According to G0W0@ωB97X-D3(BJ)//ωB97X-D3(BJ), gaseous Hf(NMe2)2(OiPr) (name: bis(dimethylamido)(isopropoxo)hafnium) (remark: not checked against measurements) has an ionisation energy of occupied level 1, counted from the highest, degenerate levels grouped of 5.7 eV, an ionisation energy of occupied level 2, counted from the highest, degenerate levels grouped of 8.1 eV, an ionisation energy of occupied level 3, counted from the highest, degenerate levels grouped of 8.4 eV, an ionisation energy of occupied level 4, counted from the highest, degenerate levels grouped of 9.9 eV, an ionisation energy of occupied level 5, counted from the highest, degenerate levels grouped of 10.3 eV and an ionisation energy of occupied level 6, counted from the highest, degenerate levels grouped of 11.2 eV.
At the rev-vdW-DF2//r²SCAN+rVV10 level, SiH2Cl2 adsorbed on fluorinated α-Al2O3(0001), with 5.1 terminal F and 5.1 bridging F per nm² (coverage 0.73 per nm², reacted: split into SiH2Cl (on F) and Cl (on Al), 1 Si-Cl bond opened) (remark: not checked against measurements; other products may be lower) shows a reactive adsorption energy from the gas (negative if exothermic) of -0.82 eV.
At the r²SCAN+rVV10//rev-vdW-DF2 level, Ti(cyclo[CCHCHCHCHCH])(C6H6) adsorbed on Si/Ti-terminated Ti5Si3(0001) (remark: the same calculation in rev-vdW-DF2 missed its lab check; run without spin, with rev-vdW-DF2's change with spin added; the program warned about an electronic state) shows an E_form (ref. Ti(s), CH4(g), H2(g)) of 10.36 eV.
According to RPBE, a single Ta atom adsorbed at the B step edge (triangular microfacet) of Pd(111) (remark: the same calculation in r2SCAN+rVV10 missed its lab check on metal adatoms; the adatom is metastable, as it's lower once it enters or rearranges the surface; the slab's magnetism may be an artefact) has an adsorption energy at the base of the step, with respect to an isolated atom (negative means binding) of -8.023 eV.
According to r²SCAN+rVV10//rev-vdW-DF2, NH2 adsorbed on Ir(211) with an F precoverage of 14.6 nm⁻² (slab cell with a surface area of 1.09 nm²) (remark: the same calculation in rev-vdW-DF2 missed its lab check on clean surfaces; the layer rearranges into a higher form than its reference, and a lower one may exist; the layer has a lower arrangement that the search missed) has a reaction energy of formation from gaseous NH3 and gaseous H2 of -0.87 eV and a shift in adsorption energy vs. the clean surface (positive if weaker) of 0.56 eV.
According to PBEsol on rescaled r²SCAN geometries, S trapped at a vacancy in Ru (P63/mmc) (remark: not checked against measurements; the small cell strains the interstitial, raising its energy) has a log₁₀ cv for 50% S trapping at 100 °C (cv in vacancies per host atom) of -73.9, a log₁₀ cv for 50% S trapping at 400 °C (cv in vacancies per host atom) of -41.9 and a log₁₀ cv for 50% S trapping at 800 °C (cv in vacancies per host atom) of -27.0.
At the rev-vdW-DF2 level, the reaction RuH2(PF3)4* → RuH2(PF3)3* + PF3* on Al/Ru-terminated RuAl(110) (remark: this method missed its lab check; a pose with a barely broken bond is lower; only an estimate, as no saddle converged) shows an activation energy from the adsorbed reactant of 0.29 eV.
According to ωB97M-V/SMD//B3LYP-D4, the aqueous cleavage of the Sn-O bond of Sn(CH3)2(OH)-OSn(OH)2CH3 (a cluster model of a tin-oxo resist) by HF with H3O⁺ (1 M pre-complexed etchant, +3 explicit H2O, new metal-ligand bond forms first) (remark: this method missed its lab check; includes the metal's uptake of water; the metal may hold too few waters; forms with a further bridge, which can be much lower, were left out) has a Gibbs free energy of the reactant complex relative to the separated reactants at 25 °C of -62.6 kJ mol⁻¹, a relative Gibbs energy of TS1 (Sn-F bond forming and H transfer, 25 °C, separated reactants taken as zero) of -49.2 kJ mol⁻¹, a G(intermediate) − G(separated reactants) at 25 °C (bond intact, new non-aqua ligand on the metal) of -80.8 kJ mol⁻¹, a free energy of the second transition state with respect to the isolated reactants, Sn–O bond making and Sn–O bond breaking, 25 °C of -49.1 kJ mol⁻¹ and a product-complex free energy at 25 °C, referenced to the free reactants of -69.5 kJ mol⁻¹.
According to hybrid DFT (HSE06), N_O + H near the interface of amorphous Al2O3 on amorphous InGa3Zn2O8 (distance from interface 1 into the amorphous InGa3Zn2O8: 2.5 Å) (remark: one site in one model; includes a wider rearrangement of the stack; an unsure charge correction; the passivant doesn't stay bonded at the defect; not checked against measurements) has an energy change on passivation, atoms exchanged with H2 molecules, Fermi level at midgap of amorphous InGa3Zn2O8 (negative if exothermic) of -1.93 eV.
At the r²SCAN ΔSCF on r²SCAN+rVV10 geometries level, a C atom (in C4H12N2Si; bonded to 3 H and N; C-N 1.49 Å; one of 3 alike) of reacted SiH(NMe2)3 (split into C4H12N2Si (on Ga and O), H (on Ga) and C2H6N (on Ga)) on bare β-Ga2O3(010) (coverage 0.73 per nm²) (remark: not checked against measurements; the surface is metastable, as it has a lower form; other products may be lower) shows a C 1s core-level shift relative to C bonded to 3 H and N in gas-phase SiH(NMe2)3 of 0.29 eV, an initial-state component of the C 1s chemical shift with respect to C with one N and 3 H neighbours in tris(dimethylamino)silane vapour of 1.40 eV and a final-state (screening) part of the C 1s shift relative to C bonded to 3 H and N in gaseous SiH(NMe2)3 of -1.11 eV.
According to LAK + Landauer transport, Ru at the Σ3 (111)[1-10] symmetric tilt grain boundary in bcc W (substituting for W, 5.75 solute atoms per nm²) (remark: the same calculation in r2SCAN missed its lab check on pure metals' clean boundaries; may not be converged) has a change in specific resistance relative to the clean grain boundary of 1.33 fΩ m², a resistance-area product of 3.01 fΩ m², a mean electron reflection probability of 68.9 % and a Landauer G/A of 0.2291 ×10¹⁵ S/m².
According to transition-state theory on r²SCAN+rVV10, one Ar atom in amorphous phase of CaMgSi2O6 (at one cell's bottleneck, in a ring of 1 Ca, 2 Mg, 3 Si and 6 O atoms, centred 1.12 Å from the nearest atom of the undisturbed glass, closest contact Ar to O 2.60 Å) (remark: not checked against measurements; a learned potential made the glass; bonds of the glass change; uncertain by an order of magnitude or more; a real film may be far more permeable) has a log₁₀[P/(mol m⁻¹ s⁻¹ Pa⁻¹)] (that cell, dilute gas, 25 °C) of -49.4, a log₁₀[P/(mol m⁻¹ s⁻¹ Pa⁻¹)] (that cell, dilute gas, 200 °C) of -36.4, a log₁₀[P/(mol m⁻¹ s⁻¹ Pa⁻¹)] (that cell, dilute gas, 400 °C) of -29.8 and a log₁₀[P/(mol m⁻¹ s⁻¹ Pa⁻¹)] (that cell, dilute gas, 900 °C) of -23.1.
According to G0W0@ωB97X-D3(BJ)//ωB97X-D3(BJ), gaseous Fe(allyl) (name: (allyl)iron) (remark: not checked against measurements; a ground state's spin is unsure) has an ionisation energy of occupied level 19, counted from the highest, degenerate levels grouped of 16.6 eV, an ionisation energy of occupied level 20, counted from the highest, degenerate levels grouped of 18.9 eV, an ionisation energy of occupied level 21, counted from the highest, degenerate levels grouped of 21.8 eV and an ionisation energy of occupied level 22, counted from the highest, degenerate levels grouped of 25.5 eV.
At the r²SCAN+rVV10 level, the band of the antisymmetric Ge-H stretch of GeH3 bonded to Ge (2 modes per cell) at the reacting site after the step GeH4(g) → GeH3* + H* (at the two atoms of one dimer (bare Ge and bare Ge)) on clean Ge(001)-2×1 (2.6 nm² cell) (remark: the product may have lower forms) shows a bond length averaged over the stretching bonds of 1.530 Å and a longitudinal Cartesian force constant between the bonded atoms of 15.7 eV/Å².
According to hybrid DFT (HSE06), Al substituting for Se in free-standing monolayer 1T-PtSe2 (remark: depends on the cell's size; a hybrid suits the metal reservoir poorly; not checked against measurements) has a neutral-defect formation energy vs. fcc Al and solid Se of 1.01 eV.
At the PBEsol on rescaled r²SCAN geometries level, He trapped at a vacancy of Si in ZrSi2 (Cmcm) (lowest in energy of the symmetry-distinct Si sites) (remark: not checked against measurements) shows a log₁₀ cv for 50% He trapping at 100 °C (cv in vacancies per host atom) of -25.0, a log₁₀ cv for 50% He trapping at 400 °C (cv in vacancies per host atom) of -14.4 and a log₁₀ cv for 50% He trapping at 800 °C (cv in vacancies per host atom) of -9.5.